Calculated properties

PBEsol run on Pb2ZrGeO6 (Amm2) (remark: without LO-TO splitting) finished: ω_max(Γ) = 738 cm-1
GFN1-xTB (tight binding) run on W2MoS4Se2 (P3m1), -2% uniaxial strain along [0001] finished: directionally averaged hole effective mass (harmonic mean) = 0.599 mₑ, strain energy = 1.796 meV per atom, applied uniaxial stress (σ > 0 for tension) = -1.715 GPa